Q: What does HSE06 ΔSCF on r2SCAN geometries give for substitutional Hf on the Al site (Hf_{Al}) in AlN (charge +1, atom: Al with 4 N at 1.88 to 1.96 Å, 4.9 Å from the defect) (remark: such values missed their lab check, which had only other elements)?
A: The core-level Al 2p binding-energy shift (relative to the perfect crystal) is 0.58 eV.

Task: estimate the r2SCAN ΔSCF result for the C–O complex (C_{Al}–O_{i}) in α-Al2O3 (#167) (charge -3, atom: Al with 5 O at 1.76 to 2.27 Å and 1 C at 1.86 Å, 1.9 Å from the defect) (remark: such values missed their lab check, which had only other elements).
Answer: core-level Al 2p binding-energy shift (relative to the perfect crystal) -2.00 eV, initial-state part of the Al 2p shift (relative to the perfect crystal) -1.92 eV and final-state (screening) part of the Al 2p shift (relative to the perfect crystal) -0.08 eV